First-principles data

| crystal | system | theory | remark | principal ²⁷Al hyperfine value (smallest in size) [MHz] | principal ²⁷Al hyperfine value (middle in size) [MHz] | principal ²⁷Al hyperfine value (largest in size) [MHz] |
|---|---|---|---|---|---|---|
| corundum (aluminum(III) oxide) | Ta_Al, charge -1, spin 3/2, about C3 symmetry, nucleus: Al with 6 O at 1.87 to 1.99 Å, 2.69 Å from the atom with the most spin | HSE06 | the isotropic part lacks core polarization | -0.55 | -3.90 | -3.90 |